DFT results

[RPBE//r²SCAN+rVV10] a-SiO2 with a free-OH surface coverage of 1.4 groups/nm², etch step (*O)2SiF2 + HF(g) + HF(g) → (*O)SiF3 + *OH + HF(g) (HF breaking the Si-O back bond, with a second HF as the proton's relay; once the site has reacted with 1 HF), Si center, neighbors before reaction F (1.58 Å), F (1.58 Å), O (1.59 Å) and O (1.61 Å), scission of the 1.59 Å bond, 1.45 nm² cell (remark: not checked against measurements; one patch of a glass that a learned potential made; one site of one small amorphous model; the surface is metastable, as it has a lower form): energy change on co-adsorbing the two unreacted molecules (negative means bound) = -0.34 eV